Computed values

1. atomic H adsorbed on Ru(0001) precovered with 5.9 Cl per nm², 1.02 nm² cell: rev-vdW-DF2 net Bader charge on the adsorbate -0.22 e, work function change on adsorption -0.01 eV, highest harmonic wavenumber of the adsorbate 1147 cm-1